Zr$_4$S$_2$Se$_3$Te$_3$ in No. 156
functional: r2SCAN+rVV10
minimum optical phonon frequency ω$_{min}$ at the Γ point (imaginary modes negative): 11.20 cm-1

tetragonal lead titanate, (001)-plane biaxial strain: +1%
functional: GGA-PBE
remark: doubtful: it relaxed to a cell whose proportions differ from the given one's by over 8%
CBM effective mass: 1.02 m_0